First-principles data

Compound	Symmetry	System	Method	Result
VFe2Pt2	C2/m	+1% uniaxial strain along [010]	PET-OMat-S (machine-learned potential)	ΔE vs. the undeformed cell 0.357 meV/atom; σ (uniaxial, tension positive) 0.876 GPa
Pt7Pb	Fm-3m	+2% biaxial strain in the (110) plane	EAM (force field)	ΔE vs. the undeformed cell 3.184 meV/atom; mean in-plane normal stress in the tension-positive convention 1.685 GPa